First-principles data

| compound | symmetry | case | functional | remark | energy relative to the zinc blende structure [meV/atom] |
|---|---|---|---|---|---|
| rocksalt CdS | Fm-3m | input structure: Pmmn, No. 59 | r²SCAN+rVV10 | doubtful: it includes the strain energy of another functional's geometry | 40.03 |